Calculated properties

half-Heusler LiMgBi, evaluated at temperature T = 300 K | r²SCAN+rVV10 | median free path (heat carriers) 120 nm | median speed (heat carriers) 2.0 km/s | median lifetime (heat carriers) 49 ps
Zn$_2$Si$_2$As$_3$P (C2), n-type conduction | HSE06 + SOC | Seebeck coefficient at 300 K (doping 1e+18 per cm³) -467 μV/K | Seebeck coefficient at 300 K (doping 1e+19 per cm³) -277 μV/K | Seebeck coefficient at 300 K (doping 1e+20 per cm³) -119 μV/K | Seebeck coefficient at 300 K (doping 1e+21 per cm³) -36 μV/K
Sr$_2$CaP$_2$ (Cmc2$_1$) | r²SCAN + SOC | undoped conductivity over relaxation time (a, 900 K) 0.00024 ×10¹⁸ per Ω m s | undoped conductivity over relaxation time (b, 900 K) 6e-05 ×10¹⁸ per Ω m s | undoped conductivity over relaxation time (c, 900 K) 8.5e-05 ×10¹⁸ per Ω m s
Gd$_2$Zn(SO$_4$)$_2$(TeO$_3$)$_2$ (P-1) | r²SCAN | magnetic moment 0.67 μB/atom
Ag$_2$HgSiS$_4$ (Pmn2$_1$) | r²SCAN | strongest infrared line 474 cm-1 | strongest infrared line's intensity 730 km/mol | total infrared intensity 2723 km/mol | highest polar longitudinal frequency 534 cm-1
monoclinic SrBiO$_3$ | r²SCAN | mean static permittivity 28.9 | mean polar phonon 48 meV | mean phonon 31 meV
CaY$_2$HfO$_6$ (R3) | r²SCAN | static dielectric constant 14.4
Ba$_5$CaTe$_6$ (C2/m), evaluated at temperature T = 600 K | r²SCAN+rVV10 | cubic forces at classical thermal displacements percent of harmonic 29 | four phonon percent of heat carrying phonons scattering 17 | tunnelling percent of conductivity 16
AgScSi$_2$O$_6$ (C2/c) | r²SCAN | rms displacement along one axis at 0 K (Ag) 0.047 Å | rms displacement along one axis at 0 K (Sc) 0.040 Å | rms displacement along one axis at 0 K (Si) 0.041 Å | rms displacement along one axis at 0 K (O) 0.057 Å
MnH2P2O7 (C2/c, #15) | r²SCAN+U | formation energy -2.12 eV/atom
BaGaON (Pca21) | r²SCAN | elastic constant (C44) 35.4 GPa | elastic constant (C55) 49.2 GPa | elastic constant (C66) 24.4 GPa
Ag$_2$HgGeSe$_2$S$_2$ (Fmm2), n-type conduction | r²SCAN + SOC (remark: The undoped crystal's own electrons and holes change the coefficient by 10 μV/K or more up to 10¹⁸ per cm³ at 600 K and up to 10¹⁹ at 900 K, and the second set's often at heavier doping and lower temperature too. Those values hang on the gap, and on giving electrons and holes the same relaxation time. r2SCAN usually makes a gap too narrow. HSE06 gives these bands a gap of 0.82 eV) | Seebeck coefficient at 300 K (doping 1e+18 per cm³) -168 μV/K | Seebeck coefficient at 300 K (doping 1e+19 per cm³) -60 μV/K
Na$_4$(AsO$_4$)(OH) (Pnma) | r²SCAN | rms displacement along one axis at 298 K (Na) 0.132 Å | rms displacement along one axis at 298 K (H) 0.190 Å | rms displacement along one axis at 298 K (As) 0.086 Å | rms displacement along one axis at 298 K (O) 0.120 Å
AgBO$_2$ (I-42d) | r²SCAN | highest mode slope 5.0 cm-1/GPa | highest mode Gruneisen parameter 1.08 | least Gruneisen parameter of modes from 50 cm-1 0.72 | bulk modulus 209 GPa
Bi12SiO20 (I23) | r²SCAN (remark: signs depend on the cell's orientation) | second-harmonic coefficient (d14) -4.83 pm/V
Li$_3$NbO$_4$ (P2/c), evaluated at temperature T = 300 K | r²SCAN | lattice thermal conductivity within one 100 nm grain (a) 2.7 W/(m K) | lattice thermal conductivity within one 100 nm grain (b) 2.4 W/(m K) | lattice thermal conductivity within one 100 nm grain (c) 3.4 W/(m K)